Computed values

| Crystal | Space group | Method | Remark | Formation energy referenced to the R3m phases of Hg2SSe and Cd2SSe [meV per atom] |
|---|---|---|---|---|
| CdHg5S3Se3 | Cm, #8 | B3LYP | doubtful: it includes the strain energy of another functional's geometry | 8.378 |